Computed values

Compound, Space group, Case, Theory, Remark, m_h* (harmonic average over directions) [m₀]
monoclinic MnCdTe₂, #8, applied [100]–[010] shear of +2.25%, vdW-DF2, doubtful, 0.316
InGa5Al2N8, Cm, -, PBE+D4, -, 0.574
orthorhombic ordered Sr₀.₅Ca₀.₅HfO₃, #25, -, DFT (PBEsol), doubtful, 1.753
cubic LiBr, #225, cell parameters taken from LiCl, DFT-LDA, -, 0.745